First-principles data

[harmonic transition-state theory on RPBE//rev-vdW-DF2] the reaction SiH3CH3* → CH3* + SiH3* on Si-terminated NbSi2(10-12) precovered with 9.1 Cl per nm², 1.53 nm² cell (remark: the surface itself rearranges; an adsorbed state may be short-lived; the layer has a lower arrangement that the search missed; the layer rearranges into a lower form than its reference; the search may have missed a lower arrangement of the layer; may include a further rebuilding of the surface; only an estimate, as no saddle converged; the reactant is unbound in this method, so this means little): log10 of the forward rate constant in s⁻¹ at 200 °C = -12.1, log10 of the forward rate constant in s⁻¹ at 300 °C = -8.3, log10 of the forward rate constant in s⁻¹ at 400 °C = -5.7
[harmonic transition-state theory on rev-vdW-DF2] CH3CH* → CH3* + CH* on Rh(100) (remark: this method missed its lab check on barriers): log10 of the forward rate constant in s⁻¹ at 200 °C = 3.2, log10 of the forward rate constant in s⁻¹ at 300 °C = 5.0, log10 of the forward rate constant in s⁻¹ at 400 °C = 6.2, log₁₀(k_−1/s⁻¹), reverse step, per site with θ = 1 for each reacting adsorbate, T = 300 °C = 0.3
[harmonic transition-state theory on rev-vdW-DF2] elementary step SiClI3* + * → SiI3* + Cl* on Mo5Si3(110) with Si termination (remark: this method missed its lab check on barriers): log10 of the forward rate constant in s⁻¹ at 200 °C = 7.0, log10 of the forward rate constant in s⁻¹ at 300 °C = 8.0, log10 of the forward rate constant in s⁻¹ at 400 °C = 8.8, log₁₀(k_−1/s⁻¹), reverse step, per site with θ = 1 for each reacting adsorbate, T = 300 °C = 4.9, log10 of the reactive sticking coefficient at 300 °C = 0.0
[harmonic transition-state theory on rev-vdW-DF2] H2O2(ads) → OOH(ads) + H(ads) on Ir(111) at a Cl precoverage of 7.8 nm⁻², simulation cell of 1.03 nm² in the surface plane (remark: this method missed its lab check on clean surfaces' barriers; the layer rearranges into a higher form than its reference, and a lower one may exist; the search may have missed a lower arrangement of the layer; may be too fast, as any rise to the separated fragments isn't counted; a reactant or product has no intact minimum): log10 of the forward rate constant in s⁻¹ at 200 °C = 4.1, log10 of the forward rate constant in s⁻¹ at 300 °C = 5.7, log10 of the forward rate constant in s⁻¹ at 400 °C = 6.8, log10 of the reactive sticking coefficient at 300 °C, neglecting site blocking by the layer = -6.5
[harmonic transition-state theory on rev-vdW-DF2] the reaction H2O* → OH* + H* on Mo(110) precovered with 1.7 C6H6 per nm², 1.75 nm² cell (remark: this method missed its lab check on clean surfaces' barriers): log10 of the forward rate constant in s⁻¹ at 200 °C = 9.9, log10 of the forward rate constant in s⁻¹ at 300 °C = 10.4, log10 of the forward rate constant in s⁻¹ at 400 °C = 10.7, log₁₀(k_−1/s⁻¹), reverse step, per site with θ = 1 for each reacting adsorbate, T = 300 °C = -1.6
[harmonic transition-state theory on rev-vdW-DF2] reaction Zr(MeCp)2(CH3)* → Zr(MeCp)(CH3)* + (MeCp)* on Al-terminated D023-ZrAl3(110) (remark: this method missed its lab check on barriers; the barrier may be far too high, as the path may not begin at the reactant's lowest pose; an earlier saddle may be higher): log10 of the forward rate constant in s⁻¹ at 200 °C = 4.6, log10 of the forward rate constant in s⁻¹ at 300 °C = 6.2, log10 of the forward rate constant in s⁻¹ at 400 °C = 7.3, log₁₀(k_−1/s⁻¹), reverse step, per site with θ = 1 for each reacting adsorbate, T = 300 °C = 1.4
[harmonic transition-state theory on rev-vdW-DF2] the reaction AlH(CH3)2* → AlH(CH3)* + CH3* on Al/Ir-terminated IrAl(110) precovered with 9.8 F per nm², 1.02 nm² cell (remark: this method missed its lab check on clean surfaces' barriers; the surface itself rearranges; the layer rearranges into a higher form than its reference, and a lower one may exist; an adsorbed state may be short-lived; it may split as it lands; the layer has a lower arrangement that the search missed; the saddle has no imaginary mode on a rigid slab; the search may have missed a lower arrangement of the layer; may include a further rebuilding of the surface): log10 of the forward rate constant in s⁻¹ at 200 °C = 10.5, log10 of the forward rate constant in s⁻¹ at 300 °C = 10.9, log10 of the forward rate constant in s⁻¹ at 400 °C = 11.1
[harmonic transition-state theory on RPBE//rev-vdW-DF2] fragmentation of surface-bound CH2CH(CH2)NC(CH2)NC(CH2)CH2 into CH2C(CH2)NC(CH2)N and CH2CHCH2 adsorbates on NiSi(010) (Ni and Si in the terminating layer, unit cell edges b < a < c) (remark: may include a sideways shift of the top layer, which this method favours): log10 of the forward rate constant in s⁻¹ at 200 °C = 6.1, log10 of the forward rate constant in s⁻¹ at 300 °C = 7.4, log10 of the forward rate constant in s⁻¹ at 400 °C = 8.4
[harmonic transition-state theory on RPBE//rev-vdW-DF2] decomposition of surface-bound Al(CH2CHCH2)I to surface-bound AlI and CH2CHCH2 on aluminum-terminated NiAl(100) (remark: the saddle has no imaginary mode on a rigid slab; the barrier may be too low, as DFT didn't follow the whole path): log10 of the forward rate constant in s⁻¹ at 200 °C = 9.8, log10 of the forward rate constant in s⁻¹ at 300 °C = 10.3, log10 of the forward rate constant in s⁻¹ at 400 °C = 10.7, log₁₀(k_−1/s⁻¹), reverse step, per site with θ = 1 for each reacting adsorbate, T = 300 °C = 1.4
[harmonic transition-state theory on r2SCAN+rVV10//rev-vdW-DF2] reaction TiCpCl3* + H* → TiCl3* + CpH* on Al-terminated Al3Ti(110) precovered with 17.1 H per nm², simulation cell of 1.4 nm² in the surface plane (remark: the same calculation in rev-vdW-DF2 missed its lab check on clean surfaces' barriers; the layer rearranges into a higher form than its reference, and a lower one may exist; the barrier may be too high, as the path starts above the reactants' lowest state; the search may have missed a lower arrangement of the layer; a lower path, on which other bonds change too, may exist; the path may rise further; only an estimate, as no saddle converged; may be too fast, as any rise to the separated fragments isn't counted): base-10 logarithm of the per-site forward rate constant in s⁻¹ at 200 °C and unit coverages = -28.2, base-10 logarithm of the per-site forward rate constant in s⁻¹ at 300 °C and unit coverages = -20.8, base-10 logarithm of the per-site forward rate constant in s⁻¹ at 400 °C and unit coverages = -15.6
[harmonic transition-state theory on r2SCAN+rVV10//rev-vdW-DF2] reaction Al(Me-amd)I* → AlI* + Me-amd* on Al/Cu-terminated θ-CuAl2(101), Me-amd: N,N'-dimethylacetamidinate (remark: the same calculation in rev-vdW-DF2 missed its lab check on barriers): log10 of the forward rate constant in s⁻¹ at 200 °C = 2.3, log10 of the forward rate constant in s⁻¹ at 300 °C = 3.9, log10 of the forward rate constant in s⁻¹ at 400 °C = 5.1, log₁₀(k_−1/s⁻¹), reverse step, per site with θ = 1 for each reacting adsorbate, T = 300 °C = 8.2
[harmonic transition-state theory on optB88-vdW//rev-vdW-DF2] reaction Mo((CH3)3CN)2* → Mo((CH3)3CN)* + (CH3)3CN* on Mo/N-terminated β-Mo2N(001) (remark: the same calculation in rev-vdW-DF2 missed its lab check on barriers; the program warned about an electronic state): log10 of the forward rate constant in s⁻¹ at 200 °C = -4.9, log10 of the forward rate constant in s⁻¹ at 300 °C = -1.7, log10 of the forward rate constant in s⁻¹ at 400 °C = 0.5, log₁₀(k_−1/s⁻¹), reverse step, per site with θ = 1 for each reacting adsorbate, T = 300 °C = 8.4
[harmonic transition-state theory on optB88-vdW//rev-vdW-DF2] the reaction Ru(C2H5)Cp(CO)2* + O* → Ru(C2H5)Cp(CO)* + CO2* on Ru(0001) precovered with 5.0 O per nm², 1.59 nm² cell (remark: the same calculation in rev-vdW-DF2 missed its lab check on clean surfaces' barriers; the barrier may be too low, as DFT didn't follow the whole path; DFT didn't follow the whole path; may be too fast, as any rise to the separated fragments isn't counted): base-10 logarithm of the per-site forward rate constant in s⁻¹ at 200 °C and unit coverages = -3.8, base-10 logarithm of the per-site forward rate constant in s⁻¹ at 300 °C and unit coverages = -1.0, base-10 logarithm of the per-site forward rate constant in s⁻¹ at 400 °C and unit coverages = 1.0
[harmonic transition-state theory on RPBE//rev-vdW-DF2] reaction CoCp(CO)2* → CoCp(CO)* + CO* on Si-terminated CoSi2(111) precovered with 3.4 (Cp) per nm², simulation cell of 1.49 nm² in the surface plane (remark: the barrier may be far too high, as the path may not begin at the reactant's lowest pose; the layer rearranges into a higher form than its reference, and a lower one may exist; the search may have missed a lower arrangement of the layer; may be too fast, as any rise to the separated fragments isn't counted; the reactant is unbound in this method, so this means little): log10 of the forward rate constant in s⁻¹ at 200 °C = -16.3, log10 of the forward rate constant in s⁻¹ at 300 °C = -11.6, log10 of the forward rate constant in s⁻¹ at 400 °C = -8.3
[harmonic transition-state theory on optB88-vdW//rev-vdW-DF2] the reaction Al(iPr-amd)Cl2* → AlCl2* + iPr-amd* on Al/Cu-terminated η2-CuAl(001) (axes b < c < a), iPr-amd: N,N'-diisopropylacetamidinate (remark: the same calculation in rev-vdW-DF2 missed its lab check on barriers): log10 of the forward rate constant in s⁻¹ at 200 °C = 10.5, log10 of the forward rate constant in s⁻¹ at 300 °C = 10.8, log10 of the forward rate constant in s⁻¹ at 400 °C = 11.1, log₁₀(k_−1/s⁻¹), reverse step, per site with θ = 1 for each reacting adsorbate, T = 300 °C = 9.7, log10 of the reactive sticking coefficient at 300 °C = 0.0
[harmonic transition-state theory on RPBE//rev-vdW-DF2] Al(CH3CH(CH2)CH3)2* + NiCl2* → Al(CH3CH(CH2)CH3)2Cl* + NiCl* on the Al-terminated Ni2Al3(10-11) surface (remark: a lower path, on which other bonds change too, may exist): base-10 logarithm of the per-site forward rate constant in s⁻¹ at 200 °C and unit coverages = 4.6, base-10 logarithm of the per-site forward rate constant in s⁻¹ at 300 °C and unit coverages = 6.1, base-10 logarithm of the per-site forward rate constant in s⁻¹ at 400 °C and unit coverages = 7.1, log₁₀(k_−1/s⁻¹), reverse step, per site with θ = 1 for each reacting adsorbate, T = 300 °C = 6.6
[harmonic transition-state theory on RPBE//rev-vdW-DF2] SiH2I2* → SiHI2* + H* step on PtSi(011) with Si termination, axes b < a < c, and 6.3 I per nm² preadsorbed, simulation cell of 1.58 nm² in the surface plane (remark: the surface itself rearranges; the reactant is unbound in this method, so this means little): log10 of the forward rate constant in s⁻¹ at 200 °C = -21.0, log10 of the forward rate constant in s⁻¹ at 300 °C = -15.1, log10 of the forward rate constant in s⁻¹ at 400 °C = -11.0
[harmonic transition-state theory on optB88-vdW//rev-vdW-DF2] reaction H2* + O* → OH* + H* on Si-terminated Mo3Si(110) precovered with 14.8 Si per nm², simulation cell of 1.35 nm² in the surface plane (remark: the same calculation in rev-vdW-DF2 missed its lab check on clean surfaces' barriers; the surface itself rearranges; the layer has a lower arrangement that the search missed; the barrier may be too high, as the path starts above the reactants' lowest state; a lower path, on which other bonds change too, may exist): base-10 logarithm of the per-site forward rate constant in s⁻¹ at 200 °C and unit coverages = -12.6, base-10 logarithm of the per-site forward rate constant in s⁻¹ at 300 °C and unit coverages = -8.9, base-10 logarithm of the per-site forward rate constant in s⁻¹ at 400 °C and unit coverages = -6.2, log₁₀(k_−1/s⁻¹), reverse step, per site with θ = 1 for each reacting adsorbate, T = 300 °C = -2.2
[harmonic transition-state theory on rev-vdW-DF2] H2_ads + I_ads -> HI_ads + H_ads on HfN(100) (mixed Hf/N-terminated) (remark: this method missed its lab check on barriers; freeing the products takes more than this barrier; the path's real top is probably higher; only an estimate, as no saddle converged; a reactant or product has no intact minimum): base-10 logarithm of the per-site forward rate constant in s⁻¹ at 200 °C and unit coverages = -8.4, base-10 logarithm of the per-site forward rate constant in s⁻¹ at 300 °C and unit coverages = -4.9, base-10 logarithm of the per-site forward rate constant in s⁻¹ at 400 °C and unit coverages = -2.4
[harmonic transition-state theory on r2SCAN+rVV10//rev-vdW-DF2] the reaction Si3H8* → SiH3SiH2SiH2* + H* on Si-terminated tetragonal MoSi2(112) precovered with 8.1 Cl per nm², 1.24 nm² cell (remark: the same calculation in rev-vdW-DF2 missed its lab check on clean surfaces' barriers; the surface itself rearranges; the layer has a lower arrangement that the search missed; the layer rearranges into a higher form than its reference, and a lower one may exist; may include a further rebuilding of the surface): log10 of the forward rate constant in s⁻¹ at 200 °C = -3.9, log10 of the forward rate constant in s⁻¹ at 300 °C = -1.1, log10 of the forward rate constant in s⁻¹ at 400 °C = 0.9
[harmonic transition-state theory on r2SCAN+rVV10//rev-vdW-DF2] breakdown of CH3OH already adsorbed on Al/Ru-terminated RuAl(110) into CH3* and OH* (remark: the same calculation in rev-vdW-DF2 missed its lab check on barriers; the path may rise further; only an estimate, as no saddle converged; the slab's lower magnetic state isn't used): log10 of the forward rate constant in s⁻¹ at 200 °C = 4.9, log10 of the forward rate constant in s⁻¹ at 300 °C = 6.0, log10 of the forward rate constant in s⁻¹ at 400 °C = 6.8, log₁₀(k_−1/s⁻¹), reverse step, per site with θ = 1 for each reacting adsorbate, T = 300 °C = -4.6, log10 of the reactive sticking coefficient at 300 °C = -3.3
[harmonic transition-state theory on optB88-vdW//rev-vdW-DF2] H elimination from adsorbed SiH2Cl2 to adsorbed SiHCl2 on Si-terminated RhSi(011) (MnP-type, lattice axes b < a < c) carrying 10.1 F/nm², simulation cell of 1.58 nm² in the surface plane (remark: the same calculation in rev-vdW-DF2 missed its lab check on clean surfaces' barriers; the surface itself rearranges; the layer rearranges into a lower form than its reference; the layer has a lower arrangement that the search missed; counts from the reactant's rearranged layer; may include a further rebuilding of the surface): log10 of the forward rate constant in s⁻¹ at 200 °C = 10.4, log10 of the forward rate constant in s⁻¹ at 300 °C = 10.7, log10 of the forward rate constant in s⁻¹ at 400 °C = 10.8
[harmonic transition-state theory on optB88-vdW//rev-vdW-DF2] the reaction AlI3* → AlI2* + I* on Al-terminated Al3Ta(110) precovered with 8.6 Cl per nm², 1.4 nm² cell (remark: the same calculation in rev-vdW-DF2 missed its lab check on clean surfaces' barriers; the surface itself rearranges; the layer rearranges into a lower form than its reference; the layer has a lower arrangement that the search missed; counts from the reactant's rearranged layer; may include a further rebuilding of the surface; may be too fast, as any rise to the separated fragments isn't counted): log10 of the forward rate constant in s⁻¹ at 200 °C = -1.2, log10 of the forward rate constant in s⁻¹ at 300 °C = 1.2, log10 of the forward rate constant in s⁻¹ at 400 °C = 2.8
[harmonic transition-state theory on rev-vdW-DF2] the reaction CH2NH2* → CH2NH* + H* on Pt(111) (remark: this method missed its lab check on barriers): log10 of the forward rate constant in s⁻¹ at 200 °C = 1.5, log10 of the forward rate constant in s⁻¹ at 300 °C = 3.5, log10 of the forward rate constant in s⁻¹ at 400 °C = 4.9, log₁₀(k_−1/s⁻¹), reverse step, per site with θ = 1 for each reacting adsorbate, T = 300 °C = 5.6